crystal & symmetry & case & theory & remark & result \\
\hline
GaAs(100) 2×2 reconstruction with one H per surface As dimer & - & etch step *Ga + *AsH + HF(g) + H2O(g) → *Ga-F + *AsH-H + H2O(g) (HF splitting its H-F bond over Ga and AsH, with H2O as the proton's relay), 1.28 nm² surface cell & RPBE//r2SCAN+rVV10 & not checked against measurements & ΔEco-ads of the two molecules prior to reaction (negative means binding) -0.35 eV; ΔEr from isolated reactants to desorbed products -0.09 eV; energy of reaction from the isolated reactants to the adsorbed products, without desorption 0.31 eV; desorption energy (E_des) of the gas-phase product -0.40 eV \\
amorphous oxide with a metal composition of In:Ga:Zn = 3:1:2 & - & O atom (bonded to 3 In and 1 Zn; to 2 In, 1 Ga and 1 Zn without the defect; 3.72 Å from the defect) at interstitial H (charge +1; as a hydroxyl; nearest metals Zn at 2.4 Å, Zn at 2.5 Å, Zn at 2.7 Å, Zn at 2.8 Å and Ga at 3.1 Å) & LAK on r2SCAN geometries & such values missed their lab check; a learned potential made the glass & ¹⁷O quadrupolar coupling constant C_Q 3.18 MHz \\
ordered Sc₀.₁₂₅Al₀.₈₇₅N & #8 & Pb-for-Al substitution (Pb_{Al}), alloy with ordered site occupancy, 2a crystallographic site with 4 adjacent nitrogen atoms, 1.91 Å away on average, μi set to the energy per atom of each pure element & rev-vdW-DF2 with HSE06 band edges & not converged with the cell's size; not checked against measurements & midgap formation energy 6.08 eV; most stable charge state with the Fermi level at midgap 1 e \\
one Nb atom on free-standing single-layer 1H-MoS₂ with 3 vacant S columns around one ring & - & - & HSE06+rVV10 on r2SCAN+rVV10 geometries & not checked against measurements; leaving the opening costs more & ΔE‡ for passage through the sheet, relative to the landing site 2.33 eV \\
capacitor stack at 0 V (film: wurtzite Al₀.₈₆Sc₀.₁₄N (0001), both electrodes: N-terminated WN (0001)) & - & 8 cation layers thick, ordered alloy with zigzag minority-cation chains, NiAs-type WN strained to match the film, abrupt interfaces, single domain & RPBE on r2SCAN+rVV10 geometries & the same calculation in HSE06 missed its lab check; an electrode reconstructed & Φn (P pointing away from the interface) 2.73 eV; EC − EF at the interface that the polarisation points towards 3.01 eV; hole barrier height for polarization directed away from the interface 0.82 eV; hole barrier height for polarization directed toward the interface 0.54 eV \\
Cl/Si(100)-(2×1) (1 ML, one Cl per dimer atom) & - & surface Cl atom (bonded to Hf of the adsorbate; 2.5 Å above the adsorbate-free surface's top heavy atom) beside reacted Hf(MeCp)2Me(OMe) (split into C13H17ClHfO (with Cl from the slab, with no bond to the surface) and CH3 (on Si)), areal coverage of 0.42 per square nanometer & PBEsol ΔSCF on r2SCAN+rVV10 geometries & its lab check passed, but had no case like this; other products may be lower & Cl 2p3/2 core ionization energy (relative to the vacuum level of the surface with no adsorbate, calibrated using one experimental peak) 203.23 eV \\
protonolysis reaction RhF₆(g) + HCOOH(g) → Rh(HCOO)F₅(g) + HF(g) & - & - & ωB97X-D3(BJ) & - & length of the reacting Rh–F bond in the first reactant 1.81 Å; first-reactant Mayer bond order for the Rh–F bond that undergoes reaction 0.90; Hirshfeld partial charge on the Rh atom of the first reactant 1.05 e; d(H–O) of the reacting bond in the second reactant 0.97 Å; Mayer bond order of the reacting H-O bond in the second reactant 0.95 \\
amorphous indium-gallium oxide (2:1 In:Ga) & - & O atom (bonded to 3 Ga; 3.58 Å from the defect) at interstitial H (charge -1; as a hydroxyl; nearest metals Ga at 2.3 Å, In at 2.4 Å, In at 2.5 Å, In at 2.7 Å and In at 2.8 Å) & HSE06 on r2SCAN geometries & such values missed their lab check; a learned potential made the glass; it may ionize in a larger cell; metals trap two of the electrons, and in HSE06 such forms are almost never as stable as charge +1 & ¹⁷O quadrupolar coupling constant C_Q 6.15 MHz \\